Simulation summary

Calculations on [Ce(C₂O₄)(OH)(H₂O)₄] dissolved in water (distorted capped trigonal prismatic, doublet, ligand bound by 2 carboxyl O; ligand, in any protonation state: oxalate) with ωB97M-V/SMD//B3LYP-D4 with no outer waters (remark: a structure keeps a stray imaginary mode) yield an IAO net charge q(Ce) of 1.43 e, an intrinsic atomic orbital charge on the oxalate ligand of -1.50 e, an average intrinsic atomic orbital (IAO) charge per coordinated water molecule of 0.15 e, an IAO fragment charge of the hydroxido ligand of -0.51 e, a q_IAO(most positive H) of 0.428 e and a Ce spin population of 1.01.

With ωB97M-V/SMD//B3LYP-D4 with no outer waters, we obtain for the [Ce(SO₄)(H₂O)₇]⁺ cation in water (dodecahedral, doublet, ligand bound by 1 sulfuryl O; ligand, in any protonation state: sulfate) an IAO net charge q(Ce) of 1.50 e, a SO₄ ligand charge (IAO) of -1.52 e, an average intrinsic atomic orbital (IAO) charge per coordinated water molecule of 0.15 e, a q_IAO(most positive H) of 0.430 e and a Ce spin population of 1.01.

With ωB97M-V/SMD//B3LYP-D4 with no outer waters, we obtain for the aqueous species Ce(H₃SiO₄)(H₂O)₇³⁺ (square antiprismatic, singlet, ligand bound by 1 O, protonated at O ×3; ligand, in any protonation state: silicate) an IAO net charge q(Ce) of 1.53 e, a H₃SiO₄ ligand charge (IAO) of -0.13 e, an average intrinsic atomic orbital (IAO) charge per coordinated water molecule of 0.23 e and a q_IAO(most positive H) of 0.442 e.